| compound | symmetry | method | density of states within about 0.4 eV of the Fermi energy [states/eV per atom] |
|---|---|---|---|
| Sc-Ru-Ir-Al compound Sc$_3$Ru$_2$IrAl$_3$ | P-62m, No. 189 | LDA | 0.682 |